Simulation summary

Task: estimate the r2SCAN meta-GGA result for Al2GaInSb4 (P-4m2).
Answer: electron effective mass m* 0.13 mₑ

Task: estimate the HSE06 hybrid DFT result for HgInPS (R3m).
Answer: electron effective mass m* 0.08 mₑ

Q: What does r²SCAN+rVV10 give for MoO6Zn3 (R-3)?
A: The electron effective mass m* is 1.03 mₑ.

Task: estimate the DFT (PBEsol) result for IrNaS2 (P-3m1).
Answer: electron effective mass m* 0.37 mₑ